We ran r2SCAN with spin-orbit coupling on ThOs4B4 (P42/n) (temperature: 300, doping: 20) and found that its electron conductivity effective mass m*c (n = 10²⁰ cm⁻³, T = 300 K) is 0.77 m_0, its maximum n-type power factor at 300 K (τ = 10 fs) is 13.5 μW/(cm K²), its n-type PF_max (best axis, 300 K, τ = 10 fs) is 27.9 μW/(cm K²) and its p-type conductivity mass at 300 K and a doping level of 10²⁰ cm⁻³ is 0.39 m_0. When hexagonal antiperovskite Ba3SbN (#194) (temperature: 300, doping: 20) is calculated with r2SCAN with spin-orbit coupling, the electron conductivity effective mass m*c (n = 10²⁰ cm⁻³, T = 300 K) is 0.51 m_0, the maximum n-type power factor at 300 K (τ = 10 fs) is 6.6 μW/(cm K²), the n-type PF_max (best axis, 300 K, τ = 10 fs) is 8.5 μW/(cm K²), the p-type conductivity mass at 300 K and a doping level of 10²⁰ cm⁻³ is 0.50 m_0, the (S²σ)_max for hole doping (CRTA, τ = 10 fs, T = 300 K) is 2.5 μW/(cm K²) and the peak thermoelectric power factor (PF) for holes along the most favourable axis at 300 K with a constant relaxation time of 10 fs is 3.1 μW/(cm K²). When tetragonal Ga2SnTe (#122) (temperature: 300, doping: 20) is calculated with r2SCAN with spin-orbit coupling, the electron conductivity effective mass m*c (n = 10²⁰ cm⁻³, T = 300 K) is 0.17 m_0, the maximum n-type power factor at 300 K (τ = 10 fs) is 6.5 μW/(cm K²), the n-type PF_max (best axis, 300 K, τ = 10 fs) is 7.1 μW/(cm K²), the p-type conductivity mass at 300 K and a doping level of 10²⁰ cm⁻³ is 0.43 m_0, the (S²σ)_max for hole doping (CRTA, τ = 10 fs, T = 300 K) is 4.4 μW/(cm K²) and the peak thermoelectric power factor (PF) for holes along the most favourable axis at 300 K with a constant relaxation time of 10 fs is 4.7 μW/(cm K²). We ran r2SCAN with spin-orbit coupling on Cu3TaTe4 (P-43m) (temperature: 300, doping: 20) and found that its electron conductivity effective mass m*c (n = 10²⁰ cm⁻³, T = 300 K) is 1.25 m_0, its maximum n-type power factor at 300 K (τ = 10 fs) is 13.5 μW/(cm K²), its n-type PF_max (best axis, 300 K, τ = 10 fs) is 13.5 μW/(cm K²), its p-type conductivity mass at 300 K and a doping level of 10²⁰ cm⁻³ is 0.56 m_0, its (S²σ)_max for hole doping (CRTA, τ = 10 fs, T = 300 K) is 5.6 μW/(cm K²) and its peak thermoelectric power factor (PF) for holes along the most favourable axis at 300 K with a constant relaxation time of 10 fs is 5.6 μW/(cm K²). When rhombohedral Ag3BiSe3 (#161) (temperature: 300, doping: 20) is calculated with r2SCAN with spin-orbit coupling, the electron conductivity effective mass m*c (n = 10²⁰ cm⁻³, T = 300 K) is 0.64 m_0, the maximum n-type power factor at 300 K (τ = 10 fs) is 9.4 μW/(cm K²), the n-type PF_max (best axis, 300 K, τ = 10 fs) is 11.5 μW/(cm K²), the p-type conductivity mass at 300 K and a doping level of 10²⁰ cm⁻³ is 0.43 m_0, the (S²σ)_max for hole doping (CRTA, τ = 10 fs, T = 300 K) is 2.6 μW/(cm K²) and the peak thermoelectric power factor (PF) for holes along the most favourable axis at 300 K with a constant relaxation time of 10 fs is 3.1 μW/(cm K²).